Simulation summary

Crystal & Symmetry & System & Theory & Work function [eV] \\
\hline
NiCu$_{2}$Zn$_{5}$ & I4/mmm, #139 & (001) facet, half a plane of Zn termination above 2 Cu & DFT-r2SCAN & 4.04 \\
CaCrOTe2 & C2/m & (20-1) surface, ending in half a plane of Cr over Te & DFT-r2SCAN & 5.03 \\
ZrNb$_{3}$C$_{4}$ & R$\bar{3}$m, #166 & (01$\bar{1}$2) facet, half a plane of C termination above half a plane of Nb, half a plane of C and ZrNb & DFT-r2SCAN & 4.53 \\
ErAl2 & Fd-3m & (111) surface, ending in Er over Al & DFT-r2SCAN & 3.35 \\
RbBa4Sb3O & I4/mcm & (101) surface, ending in half a plane of RbBa2 over Sb & r²SCAN+rVV10 & 2.74 \\
HfZr$_{3}$N & Pmn2$_{1}$, #31 & (001) facet, N termination above HfZr$_{3}$ & DFT-r2SCAN & 4.30 \\
ScRh$_{2}$Ge & I4/mmm, #139 & (001) facet, ScGe termination above 2 Rh & DFT-r2SCAN & 3.21 \\
ThCo$_{2}$Sn$_{2}$ & P4/nmm, #129 & (001) facet, Co termination above 2 Sn & DFT-r2SCAN & 3.66 \\